| formula | method | remark | 0 K thermochemical threshold energy [eV] |
|---|---|---|---|
| electron-induced heterolytic cleavage ClF4 → ClF3⁺ + F⁻ in the gas phase | PBE0-D3(BJ)//ωB97X-D3(BJ) | not checked against measurements | 9.75 |